{"formula": "Mg2Be4P3N", "sg": "Cm", "case": "(010) surface, 3.5 Å film", "xc": "DFT-PBEsol", "CBM depth below vacuum [eV]": 3.02}
{"formula": "CdZn3S2Se2", "sg": "Cmm2, no. 35", "xc": "HSE06@PBE", "theoretical band gap [eV]": 2.34}